Nb$_{3}$O(10$\bar{1}$1) slab in R$\bar{3}$c, rhombohedral / r2SCAN / work function 3.6 eV